Computed values

crystal; case; functional; remark; core-level Zr 3d5/2 binding energy (from the vacuum level of the adsorbate-free surface, calibrated to one measured line) [eV]
OH-terminated m-ZrO2(-111) (4.5 bridging OH nm⁻²); "Zr atom (in C2H6NZr; bonded to N, and to 4 O of the surface) of the adsorbed product of the step O-H* + (O)2Zr(NMe2)2* → (O)3Zr(NMe2)* + HNMe2 (earlier: Zr(NMe2)4 binds at O-H and loses NMe2 as HNMe2, then the grafted group loses NMe2 as HNMe2 to another O-H), 0.75 nm⁻² coverage"; PBEsol ΔSCF on r2SCAN+rVV10 geometries; "its lab check passed, but had no case like this; its calibration, in a metal, may not carry over; the product may have lower forms; less sure for a transition metal in a compound"; 184.74